SevenNet-0+D3(BJ) (machine-learned potential) predicts that W2SSeTe2 (P3m1) (+3% biaxial strain in the (0001) plane, other dimensions held) has a min. optical phonon freq. at Γ (imag. as negative) of 13.80 cm^-1.
DFT (PBEsol) predicts that ordered Ga$_{0.25}$Al$_{0.75}$Sb$_{0.5}$As$_{0.5}$ (#6) (+1% uniaxial strain along [010]) has a min. optical phonon freq. at Γ (imag. as negative) of 48.15 cm^-1.